Formula & Symmetry & Method & Formation energy [eV/atom] \\
\hline
Sn2Pd3Se2 & R-3m, no. 166 & r²SCAN+rVV10 & -0.41 \\
half-Heusler BiMgLi & - & r²SCAN+rVV10 & -0.53 \\
NbSnBaN3 & P21/c, no. 14 & r²SCAN & -0.85 \\
PdNiF4 & P2/c, no. 13 & r²SCAN+U & -1.85 \\
TaSiN3 & P21/c, no. 14 & r²SCAN & -1.23 \\
MoNSeO7 & P-1, no. 2 & r²SCAN+rVV10 & -1.10 \\
Re3Tl2Cl18 & P1, no. 1 & r²SCAN+rVV10 & -0.92 \\
MnRhTe & F-43m & r²SCAN & -0.45 \\